DFT results

According to PET-OMat-S (machine-learned potential), trigonal intermetallic Ca2Ni3 in No. 164 has a B_0 of 39 GPa.